Calculated properties

Crystal  Space group  Theory  Result  observed
monoclinic CaNi$_2$In$_2$ intermetallic  #12  r²SCAN  average volume per atom 20.1 Å³ per atom  -
TlPu(CO3)2  C2/c  r²SCAN shifted to the HSE06 gap  n(0) 1.76; optical permittivity ε$_{opt}$ 3.11; real part of the complex refractive index at 589 nm 1.79; zero-frequency electronic birefringence Δn(0) 0.117; double refraction for 589 nm light 0.124; V$_d$ 45  -
tetragonal potassium gold telluride (KAuTe$_2$)  #127  r²SCAN+rVV10  calculated smallest same-k valence-to-conduction gap with SOC 0.94 eV  -
cubic Sc$_3$Al intermetallic  #221  r²SCAN  CIE 1976 lightness 80; colour parameter a* 0.00; b* 13; CIELAB chroma C* 13  -
orthorhombic sodium copper vanadium fluoride (Na$_2$CuVF$_7$)  #62  HSE  calculated direct band gap 2.99 eV  -
triclinic C$_{27}$H$_{27}$NO$_4$  #1  r²SCAN+rVV10  electron effective mass at 9° from [1$\bar{1}$0] 3.5 m_0; electron effective mass along a direction 19° from [001] 9.5 m_0; electron effective mass at 23° from [11$\bar{1}$] 14 m_0  -
monoclinic potassium praseodymium thulium selenide (K$_3$PrTm$_2$Se$_6$)  #12  r²SCAN+rVV10  average volume per atom 28.8 Å³ per atom  -
CuAu-ordered copper indium telluride  #115  r²SCAN+rVV10 shifted to the HSE06 gap  n(0) 3.21; optical permittivity ε$_{opt}$ 10.3; real part of the complex refractive index at 589 nm 3.74; zero-frequency electronic birefringence Δn(0) 0.151; double refraction for 589 nm light 0.342; threshold energy for direct absorption of 1 per micrometer 0.90 eV  CuInTe2 (I-42d): refractive index 3.05 (300 K, long-wavelength limit), electronic permittivity 9.2 (298 K)
monoclinic Sc$_4$SiAsSe$_2$  #10  r²SCAN  elastic shear modulus 57.3 GPa; Young's modulus (Y) 140 GPa; Poisson ratio 0.22; ρ$_{calc}$ 4.45 g/cm^3; bulk modulus B 84.8 GPa; universal elastic anisotropy (A$_U$) 0.34  -
monoclinic ZrMn$_5$Al$_7$ intermetallic  #8  r²SCAN  nearest-neighbour Mn–Mn distance 2.47 angstrom; first-neighbor distance r(Mn–Al) 2.50 angstrom; first-neighbor distance r(Zr–Al) 2.88 angstrom  -
cubic yttrium copper titanium oxide (YCu$_3$Ti$_4$O$_{12}$)  #204  r²SCAN+U  average volume per atom 10.2 Å³ per atom  -
orthorhombic TiNb$_6$Mo$_5$ intermetallic  #65  r²SCAN  real part of the dielectric constant at a wavelength of 633 nm -2.3; imaginary permittivity ε″ at 633 nm 23  -
orthorhombic MnCo$_4$Zn$_2$ intermetallic  #65  r²SCAN  Mn 3d orbital occupancy per atom 5.8; occupied Mn 3d band center relative to the Fermi level -2.36 eV; Co 3d orbital occupancy per atom 7.8; occupied Co 3d band center relative to the Fermi level -2.83 eV; Zn 3d orbital occupancy per atom 10; occupied Zn 3d band center relative to the Fermi level -7.45 eV  -
BaSr5Ga4  C2/m  r²SCAN  elastic constant C$_{11}$ 42.1 GPa; elastic constant C$_{12}$ 14.2 GPa; elastic constant C$_{13}$ 13.4 GPa; elastic constant C$_{22}$ 38.5 GPa; elastic constant C$_{23}$ 16.6 GPa; elastic constant C$_{33}$ 45.6 GPa  -
Ba3WO5Br2  Cmcm  r²SCAN  calculated direct band gap 4.09 eV; calculated band gap including spin-orbit coupling 4.07 eV  -
tetragonal MgPt$_{15}$Zn$_4$ intermetallic  #123  r²SCAN  ħω_p (intraband, unscreened) 5.85 eV; lowest of the three principal unscreened plasma energies 5.45 eV; −Re(ε)/Im(ε) at a wavelength of 633 nm 0.23; percentage of solar radiation absorbed by an opaque slab 31 %; T$_{lum}$ (film thickness 10 nm) 15 %; hyperbolic window width 0.00 eV  -
NaAgOsBr6  P-31c  r²SCAN+rVV10 shifted to the HSE06 gap  calculated onset–gap separation (E$_{onset}$ − E$_{gap}$) 0.06 eV; threshold energy for direct absorption of 10 per micrometer 1.34 eV; direct-transition absorption coefficient α(589 nm) 4.6 per μm; ideal solar cell efficiency η (thickness L = 0.5 μm, direct absorption) 31.4 %  -
monoclinic rubidium potassium plutonium oxide (Rb$_2$K$_3$PuO$_6$)  #12  r²SCAN  hole effective mass along b 7.2 m_0; valence-band hole effective mass at an angle of 8° to a 7.5 m_0; hole effective mass at 8° from the c* axis 23 m_0  -
trigonal ZrNi$_3$Zn$_2$ intermetallic  #164  r²SCAN  main component V$_{zz}$ of the EFG tensor at Zr -1.04 ×10²¹ V/m²; EFG asymmetry parameter η at the Zr site 0.00; Zr quadrupolar coupling constant C$_Q$ (absolute value) 4.42 MHz; Zr NQR frequency ν$_{NQR}$ (highest line) 1.33 MHz  -
tetragonal V$_4$CrRu$_5$ intermetallic  #123  r²SCAN  ρ × λ (worst axis) 44.1 ×10⁻¹⁶ Ω m²; spin polarisation of the current 15 %  -
tetragonal RbInIBr  #123  r²SCAN+rVV10  In quadrupolar coupling constant C$_Q$ (absolute value) 89.2 MHz; In NQR frequency ν$_{NQR}$ (highest line) 14.9 MHz; main component V$_{zz}$ of the EFG tensor at I 13.8 ×10²¹ V/m²; EFG asymmetry parameter η at the I site 0.00; I quadrupolar coupling constant C$_Q$ (absolute value) 230 MHz; I NQR frequency ν$_{NQR}$ (highest line) 69.1 MHz  -
CrNiIr2  Pmmm  r²SCAN  net spin moment 0.22 μB/atom  -
orthorhombic Sc$_6$Mg$_5$Zn intermetallic  #65  r²SCAN  spontaneous magnetization 0.050 T; spin polarization P at the Fermi energy 10 %  -
tetragonal BaRu$_4$Sn$_6$ intermetallic  #121  r²SCAN  mean atoms-in-molecules (AIM) charge on Ba 1.17 e; mean atoms-in-molecules (AIM) charge on Ru -0.69 e; mean atoms-in-molecules (AIM) charge on Sn 0.27 e  -